Computed values

We ran r2SCAN+U on LiVO2 [Cmc21] and found that its shear elastic modulus is 61 GPa and its elastic modulus (E) is 157 GPa.

We ran r2SCAN+rVV10 on SrCa3Sb4S8F4 [P1] and found that its shear elastic modulus is 15 GPa and its elastic modulus (E) is 39 GPa.

We ran r²SCAN on Zn3Al [P4/mmm] and found that its shear elastic modulus is 21 GPa and its elastic modulus (E) is 58 GPa.

When Li2RhIr [P-6m2] is calculated with r2SCAN+rVV10, the shear elastic modulus is 60 GPa and the elastic modulus (E) is 158 GPa.

We ran r2SCAN+U on PbMnO3 [P63/mmc] and found that its shear elastic modulus is 67 GPa and its elastic modulus (E) is 173 GPa.

We ran r²SCAN on Si5N6 [P21/m] and found that its shear elastic modulus is 67.3 GPa and its elastic modulus (E) is 168 GPa.

We ran r²SCAN on Rb2BaCu [P-3m1] and found that its shear elastic modulus is 2 GPa and its elastic modulus (E) is 6 GPa.

We ran r²SCAN on Ca2Ru2O7 [P21] and found that its shear elastic modulus is 70 GPa and its elastic modulus (E) is 180 GPa.